First-principles data

formula, symmetry, system, method, remark, shortest Ta–O bond length at peak stress among bonds present in the unstrained crystal [Å], length of the longest original Ta–O bond at the stress maximum [Å], shortest K–O bond length at peak stress among bonds present in the unstrained crystal [Å], length of the longest original K–O bond at the stress maximum [Å]
cubic TaKO3, #221, "cubic perovskite, (110)[1-10] shear, remaining stress components relaxed", DFT (r2SCAN), past the first instability in r2SCAN, 1.85, 2.38, 2.71, 3.20